compound & symmetry & case & functional & quadrupole coupling eQVzz/h of ⁷⁹Br [MHz] & net spin on the atom (in its Voronoi cell) [electrons] \\
\hline
bixbyite In2O3 & Ia-3 & Br on O's site, charge +2, spin 1/2, about C1 symmetry, nucleus: Br with 1 O at 2.36 Å and 4 In at 2.48 to 2.97 Å, part of the defect, 2.36 Å from the atom with the most spin & DD-PBE0 on HSE06 geometries & 182 & 0.217 \\